monoclinic gallia, Ti–N defect pair (TiGa–NO), charge 0, at a 3-fold site of O and a 6-fold site of Ga, Cs symmetry, local vibrational mode: the only one, mainly a stretch of Ti-N | RPBE at r²SCAN's lattice (remark: its lab check passed, but had no case like this) | wave number within the harmonic approximation: 905 cm^-1
amorphous InGaZnO4 with 6.9 OH per nm², band of the Zn-O stretch of O bonded to Al and two Zn (2 modes per cell) at the reacting site after the step O-H* + O-AlCl2* → (O)2AlCl* + HCl (earlier: AlCl3 monomer binds at O-H and loses Cl as HCl), 1.2 nm² cell | DFT-PBEsol (remark: such values missed their lab check in r2SCAN+rVV10; one small patch, and a learned potential made the glass; other bonds also changed, which the equation doesn't show; the product may have lower forms) | mean harmonic wavenumber weighted by IR intensity: 493 cm^-1
Ru(0001), with a quarter layer of O in hcp hollows (2×2), band of the Hf-N stretch of N bonded to two C and Hf (mixed with the torsion of CH3 bonded to N; the lower in wavenumber of 2 such; one mode per cell) at the reacting site after the step Hf(NMe2)4 → Hf(NMe2)3* + NMe2*, 1.0 nm² surface cell | r²SCAN+rVV10 (remark: such values missed their lab check in r2SCAN+rVV10; the product may have lower forms) | wave number (harmonic): 320 cm^-1 | harmonic frequency ω of the deuterated analog (D for H): 289 cm^-1
cuprite dicopper oxide, H–Cl defect pair (H_i–Cl_O), charge -2, C1 symmetry, local vibrational mode: the 2nd highest of 3, mainly a stretch of Cu-H | DFT-r2SCAN (remark: the structure may be metastable in r2SCAN) | wave number within the harmonic approximation: 1157 cm^-1 | harmonic frequency with the defect's H replaced by D: 828 cm^-1